According to transition-state theory on RPBE with r2SCAN+rVV10's prefactor, an isolated W adatom at a close-packed step edge of Pt(100) (remark: the same calculation in r2SCAN+rVV10 missed its lab check on barriers; the adatom is metastable, as it's lower once it enters or rearranges the surface; the prefactor is assumed, and may be tenfold off; only a scale, as the barrier is under 3 kT) has a push-out rate per path for descending the step at 100 °C of 2.1e+11 s⁻¹, a push-out rate per path for descending the step at 250 °C of 4.6e+11 s⁻¹ and a push-out rate per path for descending the step at 400 °C of 7.2e+11 s⁻¹.
At the transition-state theory on PBEsol with r2SCAN+rVV10's prefactor level, a single Bi atom adsorbed at an A-type, square-microfaceted step of Ag(111) (remark: the same calculation in r2SCAN+rVV10 missed its lab check on barriers; the prefactor is assumed, and may be tenfold off; only a scale, as the barrier is under 3 kT) shows a push-out rate per path for descending the step at 250 °C of 9.9e+10 s⁻¹ and a push-out rate per path for descending the step at 400 °C of 1.8e+11 s⁻¹.